DFT results

VRu3Si2 (vanadium ruthenium silicide) (space group P-3m1) was studied in r2SCAN, where its D_calc equals 8.97 g/cm³, its energy relative to the most stable decomposition products equals 12 meV/atom, its cohesive energy equals 6.12 eV/atom and its DOS at the Fermi level equals 0.46 per eV per atom.

V2WO8 (vanadium tungsten oxide) (space group Cm) was studied in r2SCAN, where its G-modulus equals 49 GPa and its Young's modulus E equals 126 GPa.

Within r2SCAN, Fe3SeS2 (space group P-62m) is found to have a heat of formation of -0.42 eV/atom.

Fe2RuPdP4 (space group P63/mmc) was studied in r2SCAN+rVV10, where its total magnetic moment per atom equals 0.00 μ_B/atom.

cubic perovskite silver niobate was studied in the RPA on two polymorphs, where its change in the energy above the starting phase on going from DFT to RPA equals 0.0 meV/atom and its RPA energy relative to the starting structure equals 0.0 meV/atom.

intermetallic Ru2CuSn (space group P63/mmc) was studied in r2SCAN, where its D_calc equals 9.98 g/cm³, its energy relative to the most stable decomposition products equals 307 meV/atom, its cohesive energy equals 4.69 eV/atom and its DOS at the Fermi level equals 0.76 per eV per atom.

Within r2SCAN, intermetallic Ti4Mn (space group R-3c) is found to have a D_calc of 4.89 g/cm³, an energy relative to the most stable decomposition products of 73 meV/atom, a cohesive energy of 4.37 eV/atom and a DOS at the Fermi level of 1.16 per eV per atom.

Within r2SCAN, CaIn3Ge4 (calcium indium germanide) (space group P2/c) is found to have a D_calc of 5.67 g/cm³, an energy relative to the most stable decomposition products of 70 meV/atom, a cohesive energy of 3.26 eV/atom and a DOS at the Fermi level of 0.21 per eV per atom.

Within r2SCAN, Mn3Co8Si5 (manganese cobalt silicide) (space group Pm-3m) is found to have a K0 of 238 GPa.

Within r2SCAN, intermetallic Zr3Co2Pd2Sn3 (space group I-4m2) (remark: the magnetic order is undecided) is found to have a maximum magnetic moment on an individual atom of 1.63 μB, a μ_0M_s of 0.14 T, a spin polarization ratio at the Fermi energy (absolute value) of 8 % and an energy of the lowest non-ferromagnetic order relative to the ferromagnetic state of 1 meV per magnetic atom.

intermetallic LaFe4Al8 (space group P1) was studied in r2SCAN, where its maximum magnetic moment on an individual atom equals 2.80 μB and its energy of the lowest non-ferromagnetic order relative to the ferromagnetic state equals -12 meV per magnetic atom.

MgSb2Te4 (space group P-3m1) was studied in HSE06, where its calculated lowest direct bandgap equals 0.98 eV.

Within r2SCAN, Zr3Mn2GaN (zirconium manganese gallium nitride) (space group Fd-3m) is found to have a heat of formation of -0.83 eV/atom.

As measured, Ag2SeO4 (Fddd) has a formation enthalpy of -396 kJ/mol (298.15 K). Within HSE06, silver selenate (space group Fddd) is found to have a heat of formation of -0.49 eV/atom.

Within r2SCAN+rVV10, AsTeF (space group P21) is found to have a cell volume per atom of 24.7 Å^3/atom.

Pb8Pd8CoZr8Li (space group F-43m) was studied in r2SCAN (remark: the magnetic order is undecided), where its maximum magnetic moment on an individual atom equals 1.84 μB, its μ_0M_s equals 0.04 T, its spin polarization ratio at the Fermi energy (absolute value) equals 7 % and its energy of the lowest non-ferromagnetic order relative to the ferromagnetic state equals -0.3 meV per magnetic atom.

Ti3BO (space group Pnma) was studied in r2SCAN (remark: the magnetic order is undecided), where its maximum magnetic moment on an individual atom equals 0.14 μB, its μ_0M_s equals 0.10 T, its spin polarization ratio at the Fermi energy (absolute value) equals 23 % and its energy of the lowest non-ferromagnetic order relative to the ferromagnetic state equals 4 meV per magnetic atom.

Ti2NiB3 (titanium nickel boride) (space group Pmmm) was studied in r2SCAN, where its K0 equals 236 GPa.

In the lab, Ni2MnGa (L2_1, Fm-3m) shows a bulk modulus of 146 GPa. Ni2MnGa (space group I4/mmm) was studied in PBEsol, where its K0 equals 185 GPa.

Al2TiTe5 (aluminum titanium telluride) (space group C2/m) was studied in r2SCAN+rVV10, where its D_calc equals 5.05 g/cm³, its energy relative to the most stable decomposition products equals 28 meV/atom, its cohesive energy equals 3.73 eV/atom and its DOS at the Fermi level equals 0.21 per eV per atom.

Within r2SCAN, ZnBe5N4 (zinc beryllium nitride) (space group Pmmn) is found to have a total magnetic moment per atom of 0.00 μ_B/atom.

Within r2SCAN+DMFT at 600 K with a fixed double counting, NaTiVN3 (sodium titanium vanadium nitride) (space group Pc) (double counting: fixed, bands: r2scan, kelvin: 600) is found to have a magnetic-ion character at the poorer band edge in DMFT, set to 0 if gapless or if a wide band determines the gap of 0.00 %.

CaFeZnAs2 (calcium iron zinc arsenide) (space group P4/nmm) was studied in r2SCAN, where its maximum magnetic moment on an individual atom equals 2.79 μB, its μ_0M_s equals 0.00 T, its spin polarization ratio at the Fermi energy (absolute value) equals 0.00 % and its energy of the lowest non-ferromagnetic order relative to the ferromagnetic state equals -238 meV per magnetic atom.

MgSc2ZrO6 (magnesium scandium zirconium oxide) (space group Ibca) was studied in r2SCAN, where its D_calc equals 4.23 g/cm³, its energy relative to the most stable decomposition products equals 11 meV/atom and its cohesive energy equals 6.88 eV/atom.

Mg2Cd5FeSn4O16 (space group P2) was studied in r2SCAN+U, where its G-modulus equals 47 GPa and its Young's modulus E equals 128 GPa.

Within r2SCAN, intermetallic LiFe2Ga4 (space group I4/mmm) is found to have a heat of formation of -0.13 eV/atom.

Nb2Sr3CS4 (space group P2/c) was studied in r2SCAN+rVV10, where its D_calc equals 4.36 g/cm³, its energy relative to the most stable decomposition products equals 77 meV/atom, its cohesive energy equals 5.75 eV/atom and its DOS at the Fermi level equals 0.16 per eV per atom.

A (001) slab of intermetallic NaCdInBi2 (space group P2/m) was studied in r2SCAN+rVV10, where its electron work function equals 3.63 eV.

Within r2SCAN, AlHf2O3 (aluminum hafnium oxide) (space group Pmma) is found to have a heat of formation of -2.90 eV/atom.

Dy2Pd3Sb4 (dysprosium palladium antimonide) (space group P4bm) (spin-restricted) was studied in r2SCAN+rVV10, where its cell volume per atom equals 22.0 Å^3/atom.

Mn2OBr2 (space group I4/mmm) was studied in r2SCAN+U+rVV10, where its total magnetic moment per atom equals 0.00 μ_B/atom.

As measured, MnSiN2 (β-NaFeO2 type, Pna21) has a density of 4.22 g/cm³ (directly measured, not X-ray). MnSiN2 (space group I-42d) was studied in r2SCAN, where its D_calc equals 4.36 g/cm³, its energy relative to the most stable decomposition products equals -55 meV/atom and its cohesive energy equals 5.42 eV/atom.